According to r2SCAN on r2SCAN+rVV10 geometries, a surface Ti atom (bonded to 5 O, and to F of the adsorbate; 1.6 Å below the adsorbate-free surface's top heavy atom) beside reacted HF (split into F (on Ti) and H (on O)) on hydroxylated anatase TiO2(001), with 4.7 terminal OH per nm² (coverage 0.78 per nm²) (remark: the real surface's full reconstruction is left out; other products may be lower) has a net Bader charge of the titanium atom in the ground state of 2.36 e and an atoms-in-molecules (AIM) charge on Ti with the core vacancy present and its charge counted of 2.15 e.